- CCCHCHCHCC* dissociation to CCCHCCHCC* + H* at the (10-15) surface of ruthenium: rev-vdW-DF2 transition-state C–H bond length for the bond being broken 1.51 Å, TS imaginary mode frequency with a frozen slab (absolute value) 840 cm⁻¹, net QTAIM charge on the adsorbate in the transition state -1.62 e, zero-point energy contribution to the forward activation barrier -0.22 eV
- tetragonal Al$_2$Cu [I4/mcm], freestanding 1.48-nm-diameter nanowire oriented along the [100] direction, 72 atoms/cell, cell formula Al$_{48}$Cu$_{24}$: r2SCAN (remark: this method missed its lab check on elements' work functions; partly reconstructed from the ideal cut) work function Φ 4.29 eV
- bare C54-TiSi2(001), C atom (bonded to H, N and C, and to Si of the surface) of intact adsorbed pyrrole, coverage 0.64 per nm²: RPBE ΔSCF on r²SCAN+rVV10 geometries (remark: not checked against measurements; the thin slab distorts; the surface is metastable, as it has a lower form) core-level C 1s binding-energy shift (relative to C bonded to H, N and C in gaseous pyrrole, after adding the adsorbate-free surface's work function) -1.83 eV
- monoclinic HfO2 [P21/c], Cu on Hf's site, charge +1, spin 1, about C1 symmetry, nucleus: O with 3 Hf at 2.03 to 2.17 Å, 2.82 Å from the atom with the most spin: PBEsol on HSE06 geometries (remark: a lower, rearranged state exists; the ground state is unsure) isotropic ¹⁷O HFCC -1.18 MHz, A$_{dip}$(¹⁷O) (A∥ = A$_{iso}$ + 2A_dip) -3.72 MHz, ¹⁷O C$_Q$ 1.35 MHz, N↑ − N↓ in the atom's Voronoi cell 0.047 electrons
- single Ru adatom on one pseudomorphic layer of Pd grown on Cu(100): r²SCAN+rVV10 (remark: not checked against measurements; the adatom is metastable, as it's lower once it enters or rearranges the surface; the adatom is partly embedded, or the surface buckles under it; probably depends on the cell's size; the added element's arrangement is assumed) hopping diffusion barrier E$_{hop}$ along the lowest-barrier direction 0.536 eV, adatom–surface atom exchange barrier, E$_{ex}$ 0.742 eV
- AlN, Si replacing N (SiN), +1 charge state, spin-1, near-Cs symmetry: r²SCAN on HSE06 geometries total net spin on aluminum atoms 0.44 electrons, total net spin on nitrogen atoms 0.61 electrons, total net spin on silicon atoms 0.95 electrons
- cubic Ir [Fm-3m], He–vacancy complex, He with 12 Ir in its coordination shell, energy to create the vacancy included, uptake from He gas: RPBE on rescaled r²SCAN geometries (remark: not checked against measurements) energy of solution ΔE$_{sol}$ (ZPE not included) 3.17 eV, solution energy including r2SCAN zero-point energy 3.27 eV
- the reaction C2* → 2 C* on Al-terminated Al3Ti(110): optB88-vdW//rev-vdW-DF2 (remark: not checked against measurements) ΔE$_{rxn}$ (species adsorbed separately) 0.61 eV
- H$_3$PO$_4$-promoted Si–N hydrolysis of the silicon nitride model cluster Si(OH)$_3$-NH$_2$ in water, 3 added explicit waters, c(etchant) = 1 mol/L, along the associative path: LC-ωPBE-D3(BJ)/SMD//B3LYP-D4 (remark: this method missed its lab check; the change with temperature is unreliable; ωB97M-V's Si-N barriers are far below those from measured etch rates) log10 k (Eyring, per bond, k in s⁻¹, 80 °C, 1 M etchant) 5.0, log10 k (Eyring, per bond, k in s⁻¹, 160 °C, 1 M etchant) 6.5
- V_O near the interfaces of SiO$_2$ on polar-terminated GaN, 1.8 Å into the amorphous SiO2 from interface 2, the N face, (000-1), of GaN against SiO2, at a site bonded to 1 Ga + 1 Si: HSE06 (remark: one site in one model; the defect moves or rebonds away from this site; this method missed its lab check) isotropic Ga-69 hyperfine coupling constant of the atom with the largest spin density, charge state +1 3597.3 MHz
- gas-phase reaction Ca(EtCp)2 → Ca(EtCp) + EtCp: a collision-limit estimate on PBE0-D3(BJ) (remark: not checked against measurements) log10 of an upper bound on the high-pressure rate constant in s⁻¹ at 200 °C -21.2, log10 of an upper bound on the high-pressure rate constant in s⁻¹ at 300 °C -13.9, log10 of an upper bound on the high-pressure rate constant in s⁻¹ at 400 °C -8.8
- cubic GaNi [Pm-3m], slip on (110) with slip vector [001]: r2SCAN (remark: not checked against measurements) γ$_{usf}$ with in-plane atomic positions held fixed and relaxation along the plane normal 779 mJ/m², fractional slip displacement at the energy maximum, relaxed only along the plane normal 0.5, maximum restoring stress, relaxation along the plane normal only 9.37 GPa
- amorphous MoO$_3$ surface bearing 4.1 OH groups per square nanometer, a model of the native oxide on Mo metal, reaction O-H* + MoO2Cl2 → O-MoO2Cl* + HCl at a full inhibitor layer of 3-hexyne (bound by hexyne + H* → C6H11*; 2.7 per nm²), less one molecule per cell,, 1.46 nm² surface unit cell, gas-phase pressure of 10 Pa: transition-state theory on r²SCAN+rVV10 (remark: not checked against measurements; from a constrained structure, not a true saddle; one patch of a glass that a learned potential made; the products lie above the transition state; with estimated vibrations) lg(r$_{net}$ / s⁻¹) per site, competing pathways excluded, T = 250 °C -1.2, lg(r$_{net}$ / s⁻¹) per site, competing pathways excluded, T = 400 °C -1.0, lg(r$_{net}$ / s⁻¹) per site, competing pathways excluded, T = 550 °C -1.0
- amorphous SiO$_2$ surface with an OH density of 4.1 nm⁻², reaction O-[C3H9Si]* + Si2Cl6 → O-Si(SiCl3)Cl2* + [C3H9Si]Cl at a full inhibitor layer of (dimethylamino)trimethylsilane (bound by SiMe3(NMe2) + H* → SiC3H9* + C2H7N; 2.8 per nm²), 1.45 nm² surface unit cell, gas-phase pressure of 10 Pa: transition-state theory on rev-vdW-DF2//r²SCAN+rVV10 (remark: not checked against measurements; an unconfirmed saddle; one patch of a glass that a learned potential made; the slab has a lower form; with estimated vibrations) Arrhenius activation energy for reaction from the adsorbed state (400 °C) 2.13 eV, base-10 logarithm of the unimolecular rate constant from the adsorbed state in s⁻¹ at 400 °C -4.4, log10 of the reverse rate constant in s⁻¹ at 400 °C 0.4, lg of the reactive collision probability at the surface at 400 °C -19.0
- 180°-twisted ZrSe$_2$ bilayer shifted halfway from AbC AcB to AbC BaC stacking, compressed along the stacking direction at 8 GPa, stacking written bottom first, anions in caps: rev-vdW-DF2 (remark: not checked against measurements; sensitive to the choice of valence shells) enthalpy difference ΔH with respect to the AbC AcB stacking order 59.91 meV per unit cell, vertical distance between the nearest atomic planes of adjacent layers 2.608 Å
- Co substituting for Si at the Σ9 (221)[1-10] symmetric tilt grain boundary in fluorite CoSi2, interface area per antisite atom A = 1.27 nm²: RPBE (remark: not checked against measurements; a lower, rearranged form isn't counted; the antisite atom relaxes over 1 Å off that site) segregation energy at the most stable site, relative to a substitutional site in bulk CoSi$_2$ (negative = favorable segregation) -0.95 eV
- an O vacancy near the interface of amorphous Al2O3 on amorphous InGaZnO4, 3.1 Å into the amorphous Al2O3 from interface 2, at a site bonded to 3 Al: HSE06 (remark: one site in one model) net spin moment of the cell at charge +2 0.00 μB, shortest distance between Al atoms on opposite sides of the vacancy, charge state +2 3.11 Å
- aqueous cleavage of the P-O bond of PO(OH)2-OPO(OH)2 (a cluster model of phosphosilicate glass) by water (helped by H3PO4), with 3 extra water molecules treated explicitly, 1 mol L⁻¹ etchant, direct pathway involving no adduct: PBE0-D3(BJ)/SMD//B3LYP-D4 (remark: this method missed its lab check; the change with temperature is unreliable) log10 k (Eyring, per bond, k in s⁻¹, 80 °C, 1 M etchant) -5.4, log10 k (Eyring, per bond, k in s⁻¹, 160 °C, 1 M etchant) -1.9
- Ti (0001) surface, no adsorbates, etch step ClF3(g) → Cl (on 3 Ti) + 3 F (each on 3 Ti) (ClF3 breaking its Cl-F bond), 1.19 nm² supercell: r²SCAN+rVV10 (remark: r2SCAN+rVV10's magnetism here may be an artefact) ΔE$_{ZPE}$ for the reaction, from isolated reactants to product 0.01 eV
- Mg and Mo co-doped wurtzite AlN (6.25% and 2.08% of cation sites, respectively), fully relaxed, single Al$_{44}$Mg$_3$MoN$_{48}$ SQS: LDA (remark: the same calculation in r2SCAN+rVV10 missed its lab check) kt² 10.1 %
- the gas-phase dissociative ionization e⁻ + GeHBr → GeBr + H⁺ + 2 e⁻: CCSD(T)//ωB97X-D3(BJ) (remark: not checked against measurements) 0 K thermochemical threshold energy 16.38 eV
- a-InGaZnO (In:Ga:Zn = 1:3:2), H atom (neighbours Zn at 1.66 Å (which has 3 O), In at 2.07 Å (4 O); nearest O at 2.76 and 2.86 Å) at an O vacancy holding one H (charge +1; as H on metal; the missing O was bonded to 1 In, 1 Ga and 1 Zn; nearest metals Zn at 1.8 Å, In at 2.2 Å, Ga at 2.7 Å, Zn at 3.3 Å and Zn at 3.7 Å): r2SCAN (remark: such values missed their lab check, which had only other elements; a learned potential made the glass) nuclear quadrupole coupling constant C_Q of ²H 0.055 MHz, EFG tensor asymmetry 0.27
- ZnO, N–F defect pair (NO–FO), charge 0, Cs symmetry, local vibrational mode: the highest of 4, mainly a stretch of Zn-N: r2SCAN (remark: its lab check passed, but had no case like this) ν$_{harm}$ 690 cm⁻¹, harmonic mode frequency ω (72-site supercell, Brillouin zone sampled at one point) 688 cm⁻¹, harmonic vibrational frequency with the defect's ¹⁴N replaced by ¹⁵N 670 cm⁻¹
- a-InGaZnO (In:Ga:Zn = 1:1:2), Ga atom (bonded to 4 O; 2.91 Å from the defect) at interstitial H (charge +1; as a hydroxyl; nearest metals In at 2.5 Å, In at 2.6 Å, Zn at 2.7 Å, In at 2.8 Å and Zn at 2.8 Å): LAK on r²SCAN geometries (remark: such values missed their lab check; a learned potential made the glass; the sign means little, as η is near 1) C_Q(⁷¹Ga) 13.2 MHz
- tetragonal P42/nmc ZrO$_2$ with Zn substituting 3.12% of the cation sites and charge-compensating vacancies on 1.56% of the O sites, fully relaxed, single Zr$_{31}$ZnO$_{63}$ SQS: r2SCAN (remark: not checked against measurements) shortest pseudocubic lattice parameter 5.095 Å, median of the three pseudocubic lattice parameters 5.095 Å, longest pseudocubic lattice parameter 5.217 Å
- gas-phase dissociative electron attachment e⁻ + Hf(OMe)4(NHMe2) → Hf(OMe)4⁻ + HNMe2: PBE0-D3(BJ)//ωB97X-D3(BJ) (remark: not checked against measurements) 0 K thermochemical threshold energy 1.41 eV
- dissociative (e,2e) reaction of gas-phase RhCl(OH) leading to neutral Rh(OH) and the Cl⁺ ion: CCSD(T)//ωB97X-D3(BJ) (remark: not checked against measurements) 0 K thermochemical threshold energy 16.43 eV
- the gas-phase reaction SiH3N(C(CH3)(NCH(CH3)2))(CH(CH3)2) → SiHN(C(CH3)(NCH(CH3)2))(CH(CH3)2) + H2: CCSD(T)//PBE0-D3(BJ) (remark: the same calculation in ωB97M-V missed its lab check on main-group barriers) enthalpy of activation at 298 K for a single step 233.1 kJ mol⁻¹
- the gas-phase reaction Ru(hfac)2(CO)2 → Ru(hfac)(CO)2 + hfac, hfac: hexafluoroacetylacetonate: optB88-vdW//PBE0-D3(BJ) (remark: not checked against measurements) molar reaction enthalpy at 298 K 358.3 kJ mol⁻¹
- amorphous Si$_3$N$_4$ film surface with NH$_2$ and NH site densities of 4.3 and 4.3 nm⁻², respectively, reaction N-H* + Ru(C6H6)(chd) → N-Ru(C6H6)(chd·H)* (Ru(C6H6)(chd) = (benzene)(1,3-cyclohexadiene)ruthenium), 1.16 nm² surface unit cell, gas-phase pressure of 10 Pa: transition-state theory on ωB97M-V//r²SCAN+rVV10 (remark: r2SCAN+rVV10 missed its lab check on sticking probabilities; a lower path may exist; its edge-sharing tetrahedra may be unusually reactive; one patch of a glass that a learned potential made; other bonds change too; the slab has a lower form) Arrhenius activation energy for reaction from the adsorbed state (250 °C) 2.15 eV, base-10 logarithm of the unimolecular rate constant from the adsorbed state in s⁻¹ at 250 °C -7.4, log10 of the reverse rate constant in s⁻¹ at 250 °C 4.4, log10 of the site-normalised forward rate (s⁻¹) at 250 °C, reverse step neglected -12.2
- otherwise H-saturated Si(110) surface, band of the Ge-Si stretch of SiH2 bonded to Cl and Ge (mixed with the motion of the slab's own bonds; one mode per cell) at the reacting site after the step SiH2Cl2(g) → SiH2Cl* + Cl* (at two bonded surface atoms (bare Ge and bare Ge)), 1.3 nm² surface cell: PBEsol (remark: not checked against measurements; the product may have lower forms; less sure, as it couples to atoms that were held; rough, from few k-points) I$_{IR}$ per cell (in-plane, x + y) 1.8 km/mol
- gas-phase ion-pair formation e⁻ + InMe2(OPh) → InMe(OPh)⁺ + CH3⁻ + e⁻: r²SCAN-D4//ωB97X-D3(BJ) (remark: not checked against measurements) 0 K thermochemical threshold energy 9.23 eV